At the r2SCAN+D3(BJ) level, indium oxide (In2O) (space group Pn-3m, #224) shows a density of states within about 0.2 eV of the Fermi level of 0.437 states/eV per atom, an elastic constant C11 of 88.71 GPa, an elastic constant C12 of 52.49 GPa and an elastic constant C44 of -10.46 GPa.